Calculated properties

lithium zinc vanadate (LiZnVO4) (space group Ima2) by DFT (r2SCAN) -> energy of formation -2.2 eV/atom
Al1 N4 Sb1 Zn2 (space group I-4) by DFT (r2SCAN) -> energy of formation -0.4 eV/atom
Bi2 Po1 Sn2 Te4 (space group P-3m1) by optB86b-vdW -> energy of formation -0.2 eV/atom
ordered Cs0.5Rb0.5F (space group Fm-3m) by r²SCAN+rVV10 -> energy of formation -2.9 eV/atom
ThSiTe (space group P4/nmm) by DFT (r2SCAN) -> energy of formation -1.0 eV/atom
ordered Na2W0.5Mo1.5O7 (space group P1) by r²SCAN+rVV10 -> energy of formation -2.2 eV/atom
silver antimony sulfide (AgSbS2) (space group P21/m) by r²SCAN+rVV10 -> energy of formation -0.2 eV/atom; vs measured: AgSbS2 (phase not stated): formation enthalpy -103 kJ/mol (298 K, EMF)
ordered Si3I0.5Br0.5 (space group Pm), spin-restricted by r²SCAN+D4 -> energy of formation -0.2 eV/atom